* CH3C(C)CC(CH2)CH2 adsorbed on Ru(10-15): rev-vdW-DF2 shortest bond from adsorbate C to surface Ru 2.06 Å, longest C-C bond length within the adsorbate 1.51 Å